DFT results

LiBaCrF6 (space group P21/c) by r2SCAN+U shifted to the HSE06 gap -> index of refraction along b at a wavelength of 589 nm 1.52, RI at 589 nm (vibration direction 19° from a) 1.52, principal index of refraction at λ = 589 nm with vibration direction 18° from c 1.53